Calculated properties

We ran GGA-PBEsol on the band of the antisymmetric C-H stretch of CH3 bonded to N (the lower in wavenumber of 2 such; 7 modes per cell) at the reacting site after the step Mg-O-H* + Hf(NMe2)4 → Mg-O-Hf(NMe2)3* + HNMe2 (earlier: MgCp2 binds at O-H and loses Cp as CpH, then H2O replaces the grafted group's Cp with OH, releasing CpH) on α-cristobalite SiO2(101) with 4.9 single silanols per nm² (1.6 nm² cell) (remark: such values missed their lab check in r2SCAN+rVV10; the product may have lower forms) and found that its harmonic wavenumber (intensity-weighted mean) is 2915 cm-1.